Simulation summary

Ba3Ga4 [Immm] by r2SCAN => modulus of rigidity 14 GPa, elastic modulus 36 GPa
MnBaF6 [R-3m] by r²SCAN+U => modulus of rigidity 27 GPa, elastic modulus 71 GPa